r²SCAN+rVV10 run on Q³ α-cristobalite SiO2(101) surface (4.9 SiOH nm⁻²), band of the symmetric C-H stretch of CH3 bonded to N (one mode per cell) at the reacting site after the step O-HfCl3* + MeNH2 → O-HfCl2(NHMe)* + HCl (earlier: HfCl4 binds at O-H and loses Cl as HCl), in-plane cell area of 1.6 nm² (remark: not checked against measurements; the product may have lower forms) finished: infrared intensity (per cell, field normal to the surface) = 6.7 km/mol
DFT (PBEsol) run on hydroxylated monoclinic HfO2(-111), with 2.3 terminal OH and 2.3 bridging OH per nm², band of the scissor of CH2 bonded to two C (mixed with the antisymmetric deformation of CH3 bonded to C; one mode per cell) at the reacting site after the step O-H* + Si(nPr)Cl3 → O-Si(nPr)Cl2* + HCl, 1.3 nm² cell (remark: not checked against measurements; the product may have lower forms) finished: infrared intensity (per cell, field normal to the surface) = 0.5 km/mol